Q: What does DFT (r2SCAN) give for rhombohedral Ti5C3N (#160)?
A: The energy of formation is -1.11 eV/atom.

Task: estimate the DFT (r2SCAN) result for monoclinic CaPbSiO5 (#15).
Answer: energy of formation -2.38 eV/atom

Q: What does DFT (r2SCAN) give for trigonal Dy5Co(BO3)6 (#147)?
A: The energy of formation is -3.10 eV/atom.

Task: estimate the hybrid DFT (HSE06) result for orthorhombic Hg2CdSeS2 (#44).
Answer: energy of formation -0.43 eV/atom

Q: What does DFT (r2SCAN) give for rhombohedral Na3CrGe12Te16 (#160)?
A: The energy of formation is -0.21 eV/atom.

Q: What does DFT (r2SCAN) give for monoclinic WAl3 (#12)?
A: The energy of formation is -0.16 eV/atom.

Q: What does r2SCAN+rVV10 give for monoclinic Nb2SbSe2 (#11)?
A: The energy of formation is -0.77 eV/atom.

Q: What does DFT (r2SCAN) give for rhombohedral Re2Pd3 (#166)?
A: The energy of formation is 0.12 eV/atom.

Task: estimate the r2SCAN+U result for triclinic LaY8Mn7O24 (#2).
Answer: energy of formation -3.08 eV/atom

Task: estimate the DFT (r2SCAN) result for trigonal TiMo3C4 (#164).
Answer: energy of formation -0.27 eV/atom

Task: estimate the r2SCAN+rVV10 result for orthorhombic Ca3AlAs3 (#62).
Answer: energy of formation -1.27 eV/atom

Q: What does DFT (r2SCAN) give for monoclinic Cu3Co2IrO6 (#12)?
A: The energy of formation is -0.91 eV/atom.

Task: estimate the DFT (r2SCAN) result for monoclinic Ti7Al4Bi2 (#11).
Answer: energy of formation -0.34 eV/atom

Task: estimate the hybrid DFT (HSE06) result for tetragonal BaLa2ZnO5 (#140).
Answer: energy of formation -2.89 eV/atom

Q: What does DFT (r2SCAN) give for monoclinic CaHfSiO5 (#15)?
A: The energy of formation is -3.48 eV/atom.

Task: estimate the r2SCAN+U result for Ba4Mo3O10 (I4/mmm).
Answer: energy of formation -2.68 eV/atom